DFT results

PBE+D3(BJ) predicts that hexagonal InGaS2 (space group P-6m2) (at p = 2 GPa) (remark: without LO-TO splitting) has an ω_max(Γ) of 342 cm⁻¹.

rev-vdW-DF2 predicts that orthorhombic InSn (space group Cmme) (at p = 0.5 GPa) (remark: without LO-TO splitting) has an ω_max(Γ) of 88 cm⁻¹.